Calculated properties

DD-PBE0 on HSE06 geometries run on sapphire (Al₂O₃), complex formed by a substitutional Y impurity at the Al site and a vacancy on the O sublattice, charge -1, spin 1/2, about C1 symmetry, nucleus: Al with 5 O at 1.82 to 2.05 Å, 2.7 Å from the atom with the most spin (remark: the isotropic part lacks core polarization) finished: ²⁷Al Fermi contact coupling A_iso = 470 MHz, b(²⁷Al) = (A∥ − A_iso)/2 = 23.4 MHz
DFT-HSE06 run on zinc-blende GaAs in #216, complex formed by a substitutional C impurity at the As site and a vacancy on the As sublattice, charge +1, spin 1/2, about Cs symmetry, nucleus: Ga with 4 As at 2.45 to 2.48 Å, 4.0 Å from the atom with the most spin, mean of 2 alike (remark: this charge is never the stable one; the isotropic part lacks core polarization) finished: ⁶⁹Ga isotropic hyperfine coupling = 61.9 MHz, b(⁶⁹Ga) (axial hf term, A∥ = a + 2b) = 3.67 MHz
DFT-HSE06 run on sinoite (Si₂N₂O), complex formed by a substitutional B impurity at the Si site and an O antisite on the N site, -1 charge state, S = 1/2, symmetry close to C1 (remark: this charge is never the stable one) finished: total spin-up minus spin-down population of the B atoms = 0.50 electrons, total spin-up minus spin-down population of the N atoms = 0.17 electrons, total spin-up minus spin-down population of the O atoms = 0.14 electrons, total spin-up minus spin-down population of the Si atoms = 0.19 electrons
r2SCAN+rVV10 run on F-decorated V_N near the interface of h-BN on 1L MoS₂, 1.8 Å into the h-BN from interface 1 (remark: one site in one model; includes a wider rearrangement of the stack; its depth differs with its charge; not checked against measurements) finished: binding energy of F relative to the free atom (positive = bound), Fermi energy at the conduction band edge of monolayer MoS₂ = 5.29 eV